Relaxed structures from a DFT study of the reaction O-H* + O-Hf(OtBu)3* → (O)2Hf(OtBu)2* + tBuOH (later ligand exchange; following O-H* + Hf(OtBu)4 → O-Hf(OtBu)3* + tBuOH; the grafted Hf is bonded to two O of the surface) on hydroxylated monoclinic HfO2(-111), with 2.3 terminal OH and 2.3 bridging OH per nm²

They can include metastable forms and reference structures, such as a clean host or a free molecule. Learned potentials proposed many of the starting structures, and made any amorphous part.

A slab (C12H38Hf37O81), relaxed in r2SCAN+rVV10 with the first 45 atoms held:
168
Lattice="11.8704 0 0 -4.9449 11.0328 0 0 0 30" pbc="T T F"
H 5.751 0.775 6.004
H 0.148 4.439 6
H 6.411 8.122 6.001
O 6.536 0.742 6.556
O 0.933 4.409 6.553
O 7.196 8.091 6.554
H 7.313 2.317 6.789
H 1.708 5.995 6.787
H -3.897 9.674 6.787
O 7.827 3.063 7.194
O 2.221 6.74 7.193
O -3.384 10.418 7.194
O 10.59 0.437 7.717
O 4.985 4.115 7.717
O -0.62 7.793 7.717
O 4.18 0.523 7.891
O -1.425 4.201 7.891
O 4.84 7.878 7.891
O 1.743 1.992 8.309
Hf 9.5 2.307 8.263
O 8.008 5.67 8.308
Hf 3.895 5.984 8.263
O 2.403 9.348 8.307
Hf -1.71 9.662 8.263
Hf 6.26 0.164 8.485
O 8.253 0.694 8.528
Hf 3.756 2.563 8.468
Hf 0.655 3.841 8.484
O 2.648 4.372 8.528
Hf -1.849 6.241 8.467
Hf 6.92 7.519 8.484
O -2.957 8.05 8.527
Hf 4.416 9.918 8.467
Hf 0.508 0.409 8.787
Hf 6.774 4.087 8.787
Hf 1.168 7.764 8.787
O 5.817 2.115 9.188
O 0.213 5.793 9.187
O 6.478 9.47 9.187
O -0.555 2.245 9.378
O 5.71 5.923 9.378
O 0.105 9.6 9.378
O 8.502 3.201 9.729
O 2.897 6.879 9.728
O -2.708 10.556 9.728
O 3.695 2.769 10.429
O 4.366 10.129 10.423
O -1.892 6.466 10.453
O 6.606 0.16 10.774
O 1.015 3.851 10.808
O 7.296 7.495 10.815
O 0.204 0.292 10.938
O 6.472 3.989 10.945
O 0.857 7.655 10.954
Hf 5.495 1.974 11.274
Hf -0.123 5.671 11.323
Hf 6.162 9.325 11.285
Hf -0.27 2.284 11.523
O 4.216 0.407 11.593
O -1.39 4.09 11.562
Hf 5.987 5.97 11.595
O 4.885 7.772 11.555
Hf 0.385 9.646 11.59
O 9.634 1.691 11.687
O 4.008 5.365 11.684
Hf 2.912 7.207 11.727
O -1.576 9.007 11.73
Hf 8.506 3.506 11.751
Hf -2.685 10.825 11.754
Hf 8.361 0.134 11.952
Hf 2.759 3.802 11.985
Hf -2.827 7.433 12.042
O 1.772 1.769 12.329
O 2.419 9.191 12.314
O 8.026 5.474 12.387
O 7.225 1.959 12.495
O -3.975 9.29 12.524
O 1.642 5.664 12.559
O 4.544 2.972 12.82
O 5.201 10.341 12.817
O -1.075 6.549 12.949
O -0.238 2.646 13.546
O 5.971 6.251 13.624
O 0.371 9.951 13.622
O 3.274 7.284 13.824
O 8.821 3.508 13.892
O 8.053 0.026 14.042
O -2.38 10.854 13.955
O 2.376 3.667 14.062
O -3.155 7.337 14.162
Hf 1.49 1.671 14.439
Hf 7.699 5.372 14.514
Hf 2.125 9.088 14.456
Hf 2.091 5.715 14.705
O 5.633 1.384 14.846
Hf 7.621 1.937 14.795
Hf 4.512 3.193 14.761
O 0.902 7.484 14.822
O 6.207 8.744 14.782
Hf -3.693 9.286 14.753
Hf 5.145 10.582 14.771
O 0.222 0.106 14.908
Hf -1.253 3.46 15.027
O 6.535 3.76 15.014
Hf -1.066 6.84 14.985
O 0.155 5.083 15.122
O 4.093 5.129 15.177
Hf 4.878 7.164 15.182
Hf -0.604 10.894 15.202
O 9.71 1.609 15.397
O 3.235 1.718 15.491
O -2.341 5.244 15.542
O -1.523 8.913 15.502
O 3.909 9.126 15.562
O 0.403 2.555 16.112
O 1.176 10.016 16.101
O 6.653 6.386 16.153
O 3.018 6.769 16.434
H 7.165 7.126 16.537
H 1.714 10.73 16.52
H 0.944 3.173 16.612
O 7.47 1.286 16.732
O -3.8 8.831 16.722
H 2.585 7.546 16.808
H 8.321 1.249 17.176
H 0.056 4.652 17.374
O -1.015 7.144 17.371
O -1.23 10.78 17.366
H 5.594 1.686 17.541
H 4.074 2.646 17.462
Hf -2.091 8.897 17.59
H 1.305 5.817 17.84
H 1.939 1.591 17.973
C 4.671 1.953 18.057
H 9.583 4.897 18.064
C 0.397 5.308 18.167
C 3.847 0.732 18.457
C -0.707 6.289 18.517
H 6.418 9.029 18.712
C 2.445 1.172 18.844
C -1.97 5.529 18.895
H 4.956 2.483 18.968
H 0.633 4.704 19.046
H -2.778 6.223 19.118
H 1.863 0.33 19.209
H 0.643 7.773 19.317
H 6.886 10.61 19.339
H 0.62 10.743 19.266
O -2.899 8.877 19.37
C 4.571 0.02 19.597
H 2.489 1.931 19.629
C 6.678 9.576 19.619
C -0.206 7.173 19.659
H -1.801 4.905 19.776
H 7.175 6.927 19.846
H -0.935 10.182 19.939
H -0.99 7.83 20.037
C -3.985 8.924 20.291
H 5.82 9.571 20.296
H 4.686 0.691 20.451
H 0.134 6.553 20.491
C 7.518 7.502 20.708
H 8.377 6.995 21.152
H -3.266 10.736 21.251
H 6.713 7.524 21.444
C -3.537 9.715 21.519
H -2.668 9.237 21.977
H -4.338 9.756 22.26

A slab (C12H38Hf37O81), relaxed in r2SCAN+rVV10 with the first 45 atoms held:
168
Lattice="11.8704 0 0 -4.9449 11.0328 0 0 0 30" pbc="T T F"
H 5.751 0.775 6.004
H 0.148 4.439 6
H 6.411 8.122 6.001
O 6.536 0.742 6.556
O 0.933 4.409 6.553
O 7.196 8.091 6.554
H 7.313 2.317 6.789
H 1.708 5.995 6.787
H -3.897 9.674 6.787
O 7.827 3.063 7.194
O 2.221 6.74 7.193
O -3.384 10.418 7.194
O 10.59 0.437 7.717
O 4.985 4.115 7.717
O -0.62 7.793 7.717
O 4.18 0.523 7.891
O -1.425 4.201 7.891
O 4.84 7.878 7.891
O 1.743 1.992 8.309
Hf 9.5 2.307 8.263
O 8.008 5.67 8.308
Hf 3.895 5.984 8.263
O 2.403 9.348 8.307
Hf -1.71 9.662 8.263
Hf 6.26 0.164 8.485
O 8.253 0.694 8.528
Hf 3.756 2.563 8.468
Hf 0.655 3.841 8.484
O 2.648 4.372 8.528
Hf -1.849 6.241 8.467
Hf 6.92 7.519 8.484
O -2.957 8.05 8.527
Hf 4.416 9.918 8.467
Hf 0.508 0.409 8.787
Hf 6.774 4.087 8.787
Hf 1.168 7.764 8.787
O 5.817 2.115 9.188
O 0.213 5.793 9.187
O 6.478 9.47 9.187
O -0.555 2.245 9.378
O 5.71 5.923 9.378
O 0.105 9.6 9.378
O 8.502 3.201 9.729
O 2.897 6.879 9.728
O -2.708 10.556 9.728
O 3.7 2.761 10.431
O -1.902 6.464 10.445
O 4.359 10.115 10.43
O 6.608 0.143 10.786
O 1.006 3.833 10.789
O 7.287 7.503 10.802
O 0.205 0.293 10.939
O 6.475 3.981 10.938
O 0.863 7.662 10.949
Hf 5.494 1.973 11.287
Hf -0.129 5.67 11.323
Hf 6.158 9.327 11.29
Hf -0.269 2.279 11.528
Hf 6 5.963 11.535
O 4.227 0.412 11.627
O -1.389 4.088 11.589
O 4.883 7.772 11.608
Hf 0.389 9.637 11.603
O 9.625 1.675 11.667
Hf 8.513 3.486 11.747
O 4.018 5.368 11.667
Hf 2.898 7.182 11.746
O -1.579 9.027 11.7
Hf -2.684 10.84 11.75
Hf 8.358 0.115 11.972
Hf 2.756 3.811 11.964
Hf -2.817 7.453 12.031
O 1.781 1.785 12.33
O 8.043 5.468 12.362
O 2.423 9.159 12.36
O 7.225 1.939 12.501
O 1.625 5.643 12.506
O -3.966 9.303 12.514
O 4.568 3.016 12.831
O 5.204 10.354 12.83
O -1.066 6.634 12.919
O -0.265 2.58 13.548
O 5.987 6.224 13.561
O 0.357 9.891 13.646
O 8.809 3.471 13.886
O 3.198 7.203 13.909
O 2.427 3.695 14.039
O -2.378 10.862 13.955
O 3.1 11.025 14.076
O -3.162 7.348 14.153
Hf 1.477 1.683 14.449
Hf 7.729 5.342 14.474
Hf 2.097 9.036 14.512
O 6.25 8.752 14.708
O 5.615 1.422 14.826
Hf 7.612 1.922 14.792
Hf 4.508 3.253 14.779
Hf 1.998 5.61 14.793
Hf -3.656 9.314 14.751
Hf 5.14 10.563 14.788
O 0.221 0.111 14.923
O 0.013 5.06 14.868
Hf -1.256 3.438 15.041
O 6.53 3.777 15.01
Hf -1.113 6.828 14.981
Hf 4.994 7.163 15.011
O 0.912 7.435 15.033
Hf -0.604 10.919 15.201
O 9.7 1.562 15.408
O 4.094 5.265 15.383
O 3.248 1.75 15.46
O 9.483 5.235 15.495
O -1.536 8.932 15.518
O 3.931 9.014 15.566
O 0.468 2.654 16.065
O 6.678 6.403 16.097
O 1.182 10.064 16.101
H 1.011 3.383 16.451
H 7.188 7.136 16.493
H 1.713 10.775 16.531
O 7.451 1.333 16.747
O 1.872 4.954 16.73
O -3.842 8.932 16.742
H 8.305 1.287 17.186
H 2.728 4.915 17.163
O -1.351 7.016 17.313
O -1.227 10.812 17.324
H 4.028 2.714 17.409
H -1.643 4.085 17.416
H 5.57 1.777 17.469
H 0.034 4.781 17.509
Hf -2.132 8.924 17.592
H 8.392 5.381 17.803
H 1.964 1.699 17.897
C 4.644 2.026 17.989
C -0.924 4.662 18.008
C 3.842 0.789 18.396
C -1.508 6.017 18.383
C 8.876 5.84 18.664
C 2.433 1.225 18.76
H 4.93 2.551 18.903
H -0.756 4.077 18.915
H 8.386 6.789 18.872
H 1.823 0.378 19.06
H 0.672 10.904 19.189
H 0.349 6.59 19.301
H 6.477 9.008 19.272
O -2.791 9.008 19.436
C 4.606 0.106 19.528
H 8.73 5.192 19.532
H 2.457 1.947 19.581
C -0.706 6.534 19.578
H 6.944 10.671 19.634
H -1.049 7.519 19.898
H -0.834 10.224 19.852
C 6.858 9.668 20.054
H 4.678 0.767 20.395
H -0.806 5.855 20.427
H 7.401 7.123 20.637
C -3.665 9.15 20.554
H 6.133 9.699 20.87
H 2.09 0.057 21.131
C 8 7.799 21.245
H -2.912 7.324 21.457
C -3.039 10.11 21.566
H -2.09 9.709 21.929
H 7.476 7.952 22.19
H -3.706 10.235 22.422

A slab (C12H38Hf37O81), relaxed in r2SCAN+rVV10 with the first 45 atoms held:
168
Lattice="11.8704 0 0 -4.9449 11.0328 0 0 0 30" pbc="T T F"
H 5.751 0.775 6.004
H 0.148 4.439 6
H 6.411 8.122 6.001
O 6.536 0.742 6.556
O 0.933 4.409 6.553
O 7.196 8.091 6.554
H 7.313 2.317 6.789
H 1.708 5.995 6.787
H -3.897 9.674 6.787
O 7.827 3.063 7.194
O 2.221 6.74 7.193
O -3.384 10.418 7.194
O 10.59 0.437 7.717
O 4.985 4.115 7.717
O -0.62 7.793 7.717
O 4.18 0.523 7.891
O -1.425 4.201 7.891
O 4.84 7.878 7.891
O 1.743 1.992 8.309
Hf 9.5 2.307 8.263
O 8.008 5.67 8.308
Hf 3.895 5.984 8.263
O 2.403 9.348 8.307
Hf -1.71 9.662 8.263
Hf 6.26 0.164 8.485
O 8.253 0.694 8.528
Hf 3.756 2.563 8.468
Hf 0.655 3.841 8.484
O 2.648 4.372 8.528
Hf -1.849 6.241 8.467
Hf 6.92 7.519 8.484
O -2.957 8.05 8.527
Hf 4.416 9.918 8.467
Hf 0.508 0.409 8.787
Hf 6.774 4.087 8.787
Hf 1.168 7.764 8.787
O 5.817 2.116 9.188
O 0.213 5.793 9.187
O 6.478 9.47 9.187
O -0.556 2.245 9.378
O 5.71 5.923 9.378
O 0.104 9.6 9.378
O 8.502 3.201 9.728
O 2.897 6.879 9.728
O -2.708 10.556 9.728
O 3.699 2.76 10.431
O -1.903 6.464 10.445
O 4.359 10.115 10.43
O 6.608 0.143 10.786
O 1.006 3.833 10.789
O 7.287 7.503 10.802
O 0.205 0.292 10.939
O 6.475 3.981 10.937
O 0.863 7.662 10.949
Hf 5.493 1.973 11.287
Hf -0.13 5.67 11.322
Hf 6.158 9.327 11.29
Hf -0.27 2.279 11.528
Hf 6 5.963 11.534
O 4.226 0.412 11.627
O -1.389 4.088 11.589
O 4.883 7.772 11.607
Hf 0.389 9.637 11.602
O 9.625 1.674 11.666
Hf 8.513 3.485 11.746
O 4.018 5.368 11.666
Hf 2.898 7.182 11.745
O -1.579 9.027 11.699
Hf -2.685 10.838 11.75
Hf 8.358 0.114 11.972
Hf 2.756 3.812 11.964
Hf -2.817 7.453 12.031
O 1.78 1.784 12.33
O 8.043 5.468 12.363
O 2.423 9.159 12.36
O 7.225 1.939 12.5
O 1.625 5.643 12.505
O -3.967 9.302 12.516
O 4.568 3.017 12.831
O 5.204 10.352 12.831
O -1.067 6.634 12.918
O -0.267 2.578 13.548
O 5.987 6.225 13.562
O 0.357 9.89 13.644
O 8.809 3.47 13.886
O 3.198 7.202 13.909
O 2.426 3.695 14.038
O -2.379 10.86 13.955
O 3.1 11.026 14.076
O -3.162 7.349 14.155
Hf 1.476 1.682 14.447
Hf 7.729 5.341 14.474
Hf 2.097 9.036 14.511
O 6.252 8.752 14.716
O 5.615 1.422 14.824
Hf 7.612 1.922 14.792
Hf 4.508 3.253 14.779
Hf 1.997 5.61 14.793
Hf -3.655 9.314 14.757
Hf 5.14 10.563 14.789
O 0.221 0.11 14.925
O 0.012 5.059 14.863
Hf -1.256 3.438 15.041
O 6.53 3.777 15.009
Hf -1.113 6.828 14.98
Hf 4.993 7.162 15.012
O 0.912 7.434 15.031
Hf -0.604 10.92 15.197
O 9.698 1.561 15.41
O 4.093 5.265 15.385
O 3.248 1.748 15.455
O 9.483 5.234 15.493
O -1.533 8.931 15.518
O 3.93 9.013 15.565
O 0.47 2.654 16.064
O 6.678 6.401 16.099
O 1.182 10.063 16.099
H 1.014 3.381 16.449
H 7.187 7.132 16.498
H 1.711 10.775 16.531
O 7.446 1.337 16.748
O 1.866 4.958 16.73
O -3.833 8.94 16.753
H 8.298 1.295 17.19
H 2.722 4.92 17.166
O -1.349 7.011 17.306
O -1.221 10.816 17.32
H 5.55 1.807 17.448
H 3.996 2.727 17.403
H -1.677 4.075 17.414
H 0.008 4.762 17.472
Hf -2.119 8.924 17.593
H 8.383 5.402 17.809
H 1.952 1.681 17.894
C 4.626 2.045 17.976
C -0.941 4.648 17.989
C 3.843 0.797 18.388
C -1.505 6.009 18.374
C 8.881 5.847 18.67
C 2.429 1.215 18.757
H 4.915 2.571 18.889
H -0.757 4.064 18.894
H 8.402 6.799 18.893
H 1.83 0.361 19.061
H 0.697 10.953 19.17
H 0.375 6.542 19.266
H 6.522 8.909 19.392
C 4.627 0.128 19.515
H 8.738 5.191 19.532
O -2.739 9.001 19.452
H 2.446 1.94 19.576
C -0.678 6.512 19.557
H 6.961 10.593 19.688
H -0.788 10.232 19.836
H -0.992 7.506 19.877
C 6.915 9.6 20.139
H 4.685 0.787 20.384
H -0.783 5.839 20.411
C -3.576 9.132 20.599
H 7.563 7.08 20.743
H 6.223 9.637 20.983
H 2.127 0.075 21.125
C 8.158 7.787 21.318
H -2.731 7.348 21.506
C -2.948 10.127 21.576
H -1.972 9.765 21.908
H 7.661 7.939 22.278
H -3.587 10.236 22.455

A slab (C12H38Hf37O81), relaxed in r2SCAN+rVV10 with the first 45 atoms held:
168
Lattice="11.8704 0 0 -4.9449 11.0328 0 0 0 30" pbc="T T F"
H 5.751 0.775 6.004
H 0.148 4.439 6
H 6.411 8.122 6.001
O 6.536 0.742 6.556
O 0.933 4.409 6.553
O 7.196 8.091 6.554
H 7.313 2.317 6.789
H 1.708 5.995 6.787
H -3.897 9.674 6.787
O 7.827 3.063 7.194
O 2.221 6.74 7.193
O -3.384 10.418 7.194
O 10.59 0.437 7.717
O 4.985 4.115 7.717
O -0.62 7.793 7.717
O 4.18 0.523 7.891
O -1.425 4.201 7.891
O 4.84 7.878 7.891
O 1.743 1.992 8.309
Hf 9.5 2.307 8.263
O 8.008 5.67 8.308
Hf 3.895 5.984 8.263
O 2.403 9.348 8.307
Hf -1.71 9.662 8.263
Hf 6.26 0.164 8.485
O 8.253 0.694 8.528
Hf 3.756 2.563 8.468
Hf 0.655 3.841 8.484
O 2.648 4.372 8.528
Hf -1.849 6.241 8.467
Hf 6.92 7.519 8.484
O -2.957 8.05 8.527
Hf 4.416 9.918 8.467
Hf 0.508 0.409 8.787
Hf 6.774 4.087 8.787
Hf 1.168 7.764 8.787
O 5.817 2.115 9.188
O 0.213 5.793 9.187
O 6.478 9.47 9.187
O -0.555 2.245 9.378
O 5.71 5.923 9.378
O 0.105 9.6 9.378
O 8.502 3.201 9.729
O 2.897 6.879 9.728
O -2.708 10.556 9.728
O 3.696 2.769 10.429
O 4.366 10.13 10.423
O -1.892 6.468 10.453
O 6.606 0.16 10.774
O 1.015 3.852 10.808
O 7.296 7.495 10.816
O 0.204 0.292 10.939
O 6.473 3.99 10.945
O 0.858 7.655 10.955
Hf 5.496 1.974 11.274
Hf -0.125 5.672 11.324
Hf 6.163 9.324 11.285
Hf -0.27 2.284 11.522
O 4.216 0.407 11.592
O -1.391 4.09 11.56
Hf 5.988 5.971 11.596
O 4.885 7.772 11.554
Hf 0.385 9.646 11.59
O 9.634 1.69 11.687
O 4.008 5.366 11.685
Hf 2.913 7.207 11.726
O -1.575 9.007 11.73
Hf 8.506 3.506 11.751
Hf -2.685 10.824 11.754
Hf 8.361 0.134 11.951
Hf 2.759 3.803 11.984
Hf -2.827 7.433 12.045
O 1.773 1.769 12.327
O 2.419 9.191 12.313
O 8.026 5.475 12.388
O 7.224 1.959 12.495
O -3.974 9.289 12.524
O 1.642 5.664 12.559
O 4.544 2.972 12.819
O 5.201 10.339 12.818
O -1.076 6.547 12.95
O -0.237 2.648 13.544
O 5.972 6.252 13.626
O 0.372 9.953 13.622
O 3.276 7.285 13.824
O 8.821 3.508 13.891
O 8.053 0.027 14.042
O -2.379 10.854 13.956
O 2.376 3.667 14.061
O -3.155 7.338 14.168
Hf 1.491 1.672 14.436
Hf 7.701 5.372 14.515
Hf 2.126 9.088 14.455
Hf 2.091 5.716 14.702
O 5.633 1.384 14.848
Hf 7.621 1.938 14.795
Hf 4.512 3.193 14.76
O 0.902 7.484 14.82
O 6.21 8.744 14.789
Hf -3.691 9.288 14.757
Hf 5.145 10.582 14.77
O 0.222 0.109 14.902
Hf -1.252 3.461 15.025
O 6.535 3.76 15.012
Hf -1.065 6.84 14.99
O 0.156 5.084 15.122
O 4.093 5.129 15.177
Hf 4.878 7.165 15.183
Hf -0.602 10.895 15.201
O 9.71 1.609 15.397
O 3.236 1.718 15.491
O -2.341 5.241 15.546
O -1.523 8.914 15.503
O 3.909 9.126 15.563
O 0.405 2.558 16.108
O 1.177 10.014 16.101
O 6.653 6.382 16.154
O 3.019 6.77 16.435
H 1.713 10.728 16.521
H 0.944 3.188 16.594
H 7.16 7.116 16.553
O 7.47 1.289 16.734
O -3.798 8.869 16.734
H 2.587 7.548 16.808
H 8.323 1.253 17.175
H 4.095 2.646 17.448
H -0.016 4.584 17.417
O -1.014 7.144 17.354
O -1.215 10.782 17.373
H 5.604 1.681 17.585
Hf -2.084 8.906 17.592
H 1.278 5.758 17.736
H 1.949 1.629 17.907
C 4.668 1.958 18.071
H 9.553 4.961 18.121
C 0.383 5.284 18.143
C 3.826 0.746 18.458
C -0.681 6.304 18.504
C 2.41 1.183 18.788
H 6.473 8.366 18.778
C -1.944 5.575 18.942
H 4.926 2.5 18.983
H 0.663 4.729 19.041
H 1.806 0.335 19.102
H -2.72 6.287 19.212
H 0.757 7.745 19.22
H 7.16 6.841 19.346
H 0.561 10.747 19.337
O -2.869 8.819 19.381
C 4.508 0.047 19.632
H 2.416 1.918 19.597
C -0.113 7.205 19.601
C 6.826 7.83 19.661
H -1.744 4.936 19.805
H 6.968 10.512 19.94
H -0.855 7.916 19.966
H -1.022 10.225 19.976
C 7.953 8.62 20.325
H 5.99 7.702 20.353
H 4.61 0.736 20.473
H 0.208 6.603 20.454
C -4.454 9.975 20.779
H -2.958 6.899 21.245
H -3.654 10.586 21.202
C -3.35 7.875 21.532
H 6.648 9.836 21.543
H -2.54 8.453 21.981
H 7.746 7.724 22.286

A slab (C8H28Hf37O80), relaxed in r2SCAN+rVV10 with the first 45 atoms held:
153
Lattice="11.8704 0 0 -4.9449 11.0328 0 0 0 30" pbc="T T F"
H 5.751 0.775 6.004
H 0.148 4.439 6
H 6.411 8.122 6.001
O 6.536 0.742 6.556
O 0.933 4.409 6.553
O 7.196 8.091 6.554
H 7.313 2.317 6.789
H 1.708 5.995 6.787
H -3.897 9.674 6.787
O 7.827 3.063 7.194
O 2.221 6.74 7.193
O -3.384 10.418 7.194
O 10.59 0.437 7.717
O 4.985 4.115 7.717
O -0.62 7.793 7.717
O 4.18 0.523 7.891
O -1.425 4.201 7.891
O 4.84 7.878 7.891
O 1.743 1.992 8.309
Hf 9.5 2.307 8.263
O 8.008 5.67 8.308
Hf 3.895 5.984 8.263
O 2.403 9.348 8.307
Hf -1.71 9.662 8.263
Hf 6.26 0.164 8.485
O 8.253 0.694 8.528
Hf 3.756 2.563 8.468
Hf 0.655 3.841 8.484
O 2.648 4.372 8.528
Hf -1.849 6.241 8.467
Hf 6.92 7.519 8.484
O -2.957 8.05 8.527
Hf 4.416 9.918 8.467
Hf 0.508 0.409 8.787
Hf 6.774 4.087 8.787
Hf 1.168 7.764 8.787
O 5.817 2.115 9.188
O 0.213 5.793 9.187
O 6.478 9.47 9.187
O -0.555 2.245 9.378
O 5.71 5.923 9.378
O 0.105 9.6 9.378
O 8.502 3.201 9.729
O 2.897 6.879 9.728
O -2.708 10.556 9.728
O 3.687 2.771 10.431
O 4.377 10.143 10.425
O -1.888 6.475 10.457
O 6.614 0.163 10.771
O 1.012 3.858 10.816
O 7.296 7.507 10.807
O 0.206 0.297 10.94
O 6.458 3.978 10.937
O 0.863 7.644 10.957
Hf 5.489 1.975 11.279
Hf -0.134 5.677 11.339
Hf 6.172 9.326 11.294
Hf -0.266 2.288 11.544
O 4.879 7.775 11.539
Hf 0.395 9.638 11.535
O 4.214 0.406 11.583
O -1.387 4.087 11.571
Hf 5.98 5.973 11.554
O 9.642 1.691 11.698
Hf 8.512 3.502 11.74
O 3.998 5.355 11.674
Hf 2.919 7.191 11.737
O -1.569 9.015 11.727
Hf -2.7 10.834 11.758
Hf 8.371 0.128 11.958
Hf 2.747 3.793 12.003
Hf -2.827 7.451 12.057
O 1.742 1.786 12.35
O 8.011 5.476 12.327
O 2.447 9.178 12.306
O 7.242 1.967 12.49
O -3.968 9.29 12.533
O 1.635 5.649 12.598
O 4.506 2.952 12.823
O 5.216 10.346 12.833
O -1.086 6.545 12.971
O 0.434 9.958 13.539
O -0.266 2.636 13.601
O 5.943 6.258 13.576
O 3.272 7.277 13.844
O 8.844 3.564 13.908
O -2.416 10.908 13.911
O 8.061 0.015 14.049
O 2.35 3.633 14.113
O -3.182 7.324 14.171
Hf 7.626 5.339 14.425
Hf 1.485 1.671 14.496
Hf 2.172 9.088 14.456
O 5.63 1.361 14.728
Hf 2.088 5.706 14.738
Hf 7.61 1.935 14.784
Hf 4.49 3.14 14.772
O 6.217 8.738 14.799
Hf -3.649 9.278 14.844
Hf 5.167 10.568 14.793
O 0.916 7.501 14.862
O 0.237 0.094 14.994
O 6.501 3.719 14.954
Hf -1.06 6.947 15.025
Hf -0.591 10.824 15.007
Hf -1.263 3.473 15.072
O 4.096 5.095 15.122
O 0.09 5.108 15.213
Hf 4.931 7.129 15.19
O -1.486 8.969 15.296
O 9.68 1.622 15.423
O 3.257 1.634 15.59
O 3.91 9.124 15.579
O 9.29 5.345 15.726
O 6.689 6.285 16.067
O 1.095 10.065 16.075
O 0.375 2.571 16.157
O 3.106 6.719 16.436
H 1.612 10.816 16.473
O 7.326 1.329 16.714
H 0.884 3.178 16.701
O -3.758 8.66 16.741
H 2.703 7.475 16.875
H 8.129 1.283 17.239
Hf 8.321 6.801 17.17
O -1.428 6.922 17.263
H 0.898 8.255 17.399
H 7.011 4.052 17.807
H 1.099 6.545 17.891
H -1.237 9.476 18.013
C 0.715 7.523 18.186
H 5.158 5.653 18.262
C -0.77 7.419 18.463
C -1.34 8.78 18.846
C 7.264 4.034 18.872
O 7.636 6.405 18.931
H 8.339 3.856 18.981
H 1.247 7.84 19.086
H -2.399 8.72 19.107
H 6.734 3.188 19.315
H -0.619 5.422 19.268
C 5.398 5.645 19.328
C 6.88 5.354 19.539
C -0.996 6.4 19.577
H -0.803 9.179 19.71
H 4.783 4.884 19.811
H -2.054 6.312 19.821
H 5.143 6.619 19.75
H -0.461 6.705 20.478
C 7.223 5.335 21.023
H 8.285 5.129 21.169
H 6.649 4.564 21.541
H 6.994 6.302 21.473

A slab (C8H28Hf37O80), relaxed in r2SCAN+rVV10 with the first 45 atoms held:
153
Lattice="11.8704 0 0 -4.9449 11.0328 0 0 0 30" pbc="T T F"
H 5.751 0.775 6.004
H 0.148 4.439 6
H 6.411 8.122 6.001
O 6.536 0.742 6.556
O 0.933 4.409 6.553
O 7.196 8.091 6.554
H 7.313 2.317 6.789
H 1.708 5.995 6.787
H -3.897 9.674 6.787
O 7.827 3.063 7.194
O 2.221 6.74 7.193
O -3.384 10.418 7.194
O 10.59 0.437 7.717
O 4.985 4.115 7.717
O -0.62 7.793 7.717
O 4.18 0.523 7.891
O -1.425 4.201 7.891
O 4.84 7.878 7.891
O 1.743 1.992 8.309
Hf 9.5 2.307 8.263
O 8.008 5.67 8.308
Hf 3.895 5.984 8.263
O 2.403 9.348 8.307
Hf -1.71 9.662 8.263
Hf 6.26 0.164 8.485
O 8.253 0.694 8.528
Hf 3.756 2.563 8.468
Hf 0.655 3.841 8.484
O 2.648 4.372 8.528
Hf -1.849 6.241 8.467
Hf 6.92 7.519 8.484
O -2.957 8.05 8.527
Hf 4.416 9.918 8.467
Hf 0.508 0.409 8.787
Hf 6.774 4.087 8.787
Hf 1.168 7.764 8.787
O 5.817 2.115 9.188
O 0.213 5.793 9.187
O 6.478 9.47 9.187
O -0.555 2.245 9.378
O 5.71 5.923 9.378
O 0.105 9.6 9.378
O 8.502 3.201 9.729
O 2.897 6.879 9.728
O -2.708 10.556 9.728
O 3.687 2.771 10.431
O 4.376 10.143 10.425
O -1.887 6.475 10.457
O 6.614 0.162 10.77
O 1.012 3.858 10.817
O 7.296 7.508 10.808
O 0.206 0.297 10.94
O 6.458 3.978 10.938
O 0.864 7.645 10.957
Hf 5.489 1.975 11.279
Hf -0.134 5.677 11.339
Hf 6.171 9.326 11.294
Hf -0.266 2.289 11.544
O 4.879 7.775 11.539
Hf 0.395 9.638 11.536
O 4.214 0.405 11.584
O -1.387 4.087 11.571
Hf 5.981 5.973 11.554
O 9.642 1.691 11.697
Hf 8.512 3.5 11.74
O 3.998 5.356 11.674
Hf 2.919 7.192 11.737
O -1.569 9.014 11.726
Hf -2.7 10.834 11.758
Hf 8.37 0.129 11.958
Hf 2.747 3.793 12.003
Hf -2.827 7.451 12.058
O 1.742 1.786 12.35
O 8.012 5.476 12.328
O 2.447 9.179 12.308
O 7.241 1.965 12.488
O -3.968 9.29 12.534
O 1.636 5.65 12.6
O 4.506 2.951 12.823
O 5.215 10.346 12.833
O -1.084 6.546 12.971
O 0.433 9.956 13.541
O -0.266 2.638 13.601
O 5.945 6.259 13.575
O 3.272 7.28 13.846
O 8.843 3.559 13.905
O -2.416 10.907 13.911
O 8.06 0.017 14.051
O 2.352 3.633 14.113
O -3.179 7.324 14.173
Hf 7.628 5.335 14.424
Hf 1.485 1.672 14.496
Hf 2.173 9.089 14.457
O 5.629 1.361 14.729
Hf 2.09 5.707 14.738
Hf 7.608 1.936 14.786
Hf 4.489 3.14 14.772
O 6.217 8.738 14.797
Hf -3.649 9.279 14.843
Hf 5.167 10.57 14.793
O 6.498 3.72 14.944
O 0.918 7.502 14.868
O 0.237 0.094 14.994
Hf -1.056 6.946 15.025
Hf -0.593 10.824 15.008
Hf -1.265 3.475 15.073
O 4.096 5.097 15.123
O 0.095 5.109 15.212
Hf 4.933 7.129 15.187
O -1.487 8.969 15.302
O 9.681 1.622 15.423
O 3.256 1.634 15.59
O 3.911 9.125 15.581
O 9.298 5.333 15.716
O 6.694 6.29 16.065
O 1.097 10.069 16.078
O 0.374 2.572 16.157
O 3.11 6.721 16.441
H 1.61 10.822 16.475
O 7.326 1.343 16.719
H 0.885 3.18 16.698
O -3.766 8.662 16.741
H 2.708 7.483 16.872
H 8.132 1.288 17.24
Hf 8.323 6.805 17.168
O -1.428 6.912 17.257
H 0.856 8.311 17.453
H 1.118 6.591 17.868
H 5.558 4.948 18.119
H -1.332 9.423 18.141
C 0.698 7.539 18.206
C -0.781 7.364 18.479
H 5.202 7.384 18.524
O 7.649 6.38 18.914
C -1.401 8.68 18.936
H 1.218 7.833 19.121
H 6.565 3.989 19.219
C 5.854 4.816 19.163
H -0.539 5.334 19.168
H -2.456 8.562 19.198
C -0.968 6.272 19.53
C 5.525 7.273 19.563
H 4.968 4.553 19.745
C 6.489 6.098 19.694
H -2.023 6.112 19.757
H -0.879 9.053 19.82
H 6.011 8.199 19.877
H 4.634 7.117 20.176
H -0.458 6.549 20.455
C 6.943 5.927 21.139
H 7.659 5.107 21.212
H 7.425 6.841 21.492
H 6.095 5.706 21.789
